Computed values

According to DFT (LDA), Hf3Mo4N7 (space group C2/m) has a DOS near EF (about ±0.4 eV) of 0.437 states/eV per atom.

At the DFT (PBEsol) level, σ-Ta2Al (space group P42/mnm) (+1.2% biaxial strain in the (001) plane) shows a DOS near EF (about ±0.4 eV) of 0.641 states/eV per atom, an elastic strain energy of 5.440 meV/atom and an average in-plane stress (tensile positive) of 4.290 GPa.